Cl solute atom at the [1-10]-axis Σ11 symmetric tilt CSL boundary on the (113) plane of fcc Rh, on the most open Rh site of the GB, 1 solute/0.84 nm²; r2SCAN (remark: this method missed its lab check); ΔE_seg (bulk Rh substitutional reference, negative = exothermic segregation) -0.58 eV
Cl at the Rh(111)/α-quartz SiO2(0001) coincidence interface with O-terminated SiO2, solute coverage 1 atom per 0.81 nm², 13:4 coincidence cell, 13.9° rotation, SiO2 strained -1.5% and -1.5%; PBEsol (remark: not checked against measurements; an idealized interface, with no sites tried inside the SiO2; a lower, rearranged form isn't counted); ΔE_seg for the most stable segregation site, bulk Rh substitutional reference (negative = attractive) -2.85 eV
Al at the Rh(111)/TiN(111) coincidence interface with N-terminated TiN, solute coverage 1 atom per 1.00 nm², 16:13 coincidence cell, 13.9° rotation, TiN strained -0.4% and -0.4%; PBEsol (remark: not checked against measurements; an idealized interface, with no sites tried inside the TiN); ΔE_seg for the most stable segregation site, bulk Rh substitutional reference (negative = attractive) -0.21 eV
Mn segregant at the coincidence interface between Rh(111) and β-Si3N4(0001), solute coverage 1 atom per 1.56 nm², 25:3 coincidence cell, 30° rotation, Si3N4 strained 2% and 2%; PBEsol (remark: not checked against measurements; an idealized interface, with no sites tried inside the Si3N4); ΔE_seg for the most stable segregation site, bulk Rh substitutional reference (negative = attractive) -0.17 eV